Simulation summary

Task: estimate the r2SCAN+rVV10 result for WSSe (R3m) (remark: doubtful: it includes the strain energy of another functional's geometry).
Answer: ΔE_f -0.77 eV per atom